Calculated properties

Compound  Symmetry  System  Method  Remark  Result  experiment
cubic F$_6$K$_3$Sc  -  -  rSCAN  -  volume per atom 17.8 A^3/atom  -
scheelite-type barium tungstate  I4$_1$/a  -  r²SCAN  -  volume per atom 16.9 A^3/atom  -
In$_3$Pd$_4$Sb  Cmmm  -  r²SCAN  -  volume per atom 19.8 A^3/atom  -
C2H18CdN2O12S2  P-1  +0.8% biaxial strain in the (001) plane  rVV10  -  strain energy per atom 0.293 meV per atom; ⟨σ$_∥$⟩ (tension positive) 0.467 GPa  -
Cr$_7$Ge  Pm$\bar{3}$  +2% biaxial strain in the (111) plane, other dimensions held  r²SCAN+SOC  -  near-Fermi-level density of states (DOS, window half-width ≈ 0.2 eV) 0.774 states/eV per atom  -
As$_4$Te$_3$  R$\bar{3}$m  -1.2% biaxial strain in the (0001) plane  r²SCAN+D3(BJ)  -  a-axis length 3.938 Å; unit-cell parameter c 39.73 Å; mass density 6.371 g/cm3; average nearest-neighbor distance 2.758 Å; d$_{min}$(As–first shell) 2.588 Å; distance from arsenic to the furthest atom in its first coordination sphere 2.954 Å  -
scheelite-type barium molybdate  -  -  r²SCAN+rVV10  -  calculated smallest direct gap 4.595 eV  optical gap = 4.5 eV (scheelite, powder, ball-milled 5 h at 500 rpm, crystallite size 24 nm, UV-Vis absorption)
Cu$_2$O$_2$Sr  I4$_1$/amd  -  evGW0@r²SCAN  -  calculated smallest direct gap 2.712 eV  band gap = 3.3 eV (298 K)
LaMnRuSi$_2$  I$\bar{4}$m2  -  PET-OMat-S (machine-learned potential)  -  formation energy per atom -0.72 eV per atom  -
SnGeSTe  Pm  +1.5% uniaxial strain along [010]  r²SCAN+rVV10  doubtful  m$_e$* 0.24 m_e  -
MgPt$_8$  I4/mmm  -  LDA  -  near-Fermi-level density of states (DOS, window half-width ≈ 0.2 eV) 1.002 states/eV per atom  -
MgPt$_6$Ta  P4/mmm  -  HSE06  -  C$_{33}$ 320.4 GPa; C$_{44}$ 138.7 GPa; Poisson's ratio from the Hill-averaged bulk and shear moduli 0.313; polycrystalline P-wave velocity 4.472 km/s; isotropic aggregate V$_S$ 2.332 km/s; Debye characteristic temperature from elastic data 313.1 K  -